compound	symmetry	functional	calculated band gap [eV]
InAsSe3S	P1	DFT-HSE06	1.94
monoclinic C6H12O	Pc	DFT-HSE06	7.16